First-principles data

Q: What does HSE give for a substitutional silicon impurity at the phosphorus site (site 3 of 4) in In5Ga3P4As4 (R3m) (on 1 of 12 sublattice sites)?
A: The energy of substitution is 2.12 eV.

Task: estimate the HSE result for Ga substituting for Zn in CuZnAs (F-43m) (1 in 8).
Answer: energy of substitution 0.21 eV

Q: What does MACE-MPA-0 (machine-learned potential) give for Sc4PS4 (I4/m) (remark: without LO-TO splitting)?
A: The highest Γ-point phonon frequency is 340 cm^-1.

Q: What does HSE give for a substitutional copper impurity at the cadmium site in Pb3CdSSe3 (P1) (on 1 of 4 sublattice sites) (remark: doubtful: it includes the strain energy of another functional's geometry)?
A: The energy of substitution is 1.61 eV.